[r2SCAN+rVV10] Co2Cu3Al2 (space group R3m), (11-20) slab, 6.5 Å slab: WF = 4.42 eV
[PBEsol] Sc2MoGa5 (space group I4mm), neutral molybdenum-site vacancy (VMo), supercell size: 32 atoms: D(E) averaged from about 0.4 eV below to about 0.4 eV above EF = 0.440 states/eV per atom
[r²SCAN] Hf4SnAsN2 (space group P-6m2), zirconium replacing hafnium (ZrHf) (site 2 of 2), site fraction 1/16: cell parameter a = 3.342 Å, c = 13.21 Å, avg. dopant–NN distance (3 neighbors) = 2.327 Å, relative change in volume per atom = 0.316 %
[GAM] HfTiSe4 (space group Imma), (110) surface, 10.3 Å film: valence band maximum below the vacuum level = 5.40 eV
[HSE06] LaRh4Sn6 (space group I-42m), (001) slab, 14.4 Å slab: calculated energy gap = 0.00 eV
[SevenNet-0 (machine-learned potential)] Ti2SnO6 (space group P-31m): atomic volume = 11.1 Å³ per atom
[SevenNet-0 (machine-learned potential)] YRh2B2C (space group Fmmm): atomic volume = 12.5 Å³ per atom
[vdW-DF-cx] Mn2Cl2BrI (space group Cm), neutral Mn interstitial, 24-atom cell, from the pure elements (remark: doubtful: it includes the strain energy of another functional's geometry): energy of formation = 2.87 eV